Task: estimate the LC-ωPBE-D3(BJ)/SMD//B3LYP-D4 result for the aqueous cleavage of the W-O bond of WO2(OH)-OWO2OH (a cluster model of WO3) by F⁻ (6 further explicit waters, etchant at 1 mol/L, a path on which the metal first binds the new group) (remark: this method missed its lab check; the metal has fewer neighbors than in many solids, so may react far more easily than its film; the metal may hold too few waters; ωB97M-V's barriers on metals are below measured ones; forms with a further bridge, which can be much lower, were left out).
Answer: Gibbs free energy barrier at 25 °C (largest rise from the reactants or any preceding minimum) 42.4 kJ mol⁻¹ and log10 of the Eyring rate constant per bond (s⁻¹) at 25 °C and 1 M etchant 5.4